Calculated properties

splitting of the silicon model compound SiH₂(OH)-SiF₃ at the Si-Si bond by the F⁻ anion in water, 3 additional explicit water molecules, 1 M etchant, associative mechanism | ωB97M-V/C-PCM//B3LYP-D4 (remark: this method missed its lab check; no saddle was found, so a constrained structure stands in for it; in ωB97M-V/SMD it lies below a neighboring minimum, so is no barrier from that side) | G(TS3, Si-O forming) − G(separated reactants) at 25 °C: -14.5 kJ mol⁻¹
amorphous InGaZnO₄ (a-InGaZnO₄), Zn atom (bonded to 4 O; 2.53 Å from the defect) at interstitial H (charge +1; as a hydroxyl; nearest metals Zn at 2.5 Å, In at 2.6 Å, Ga at 3.0 Å, In at 3.0 Å and In at 3.2 Å) | LAK on r2SCAN geometries (remark: such values missed their lab check; a learned potential made the glass; includes a lasting rearrangement of the glass) | C_Q (e²qQ/h) of ⁶⁷Zn: 27.0 MHz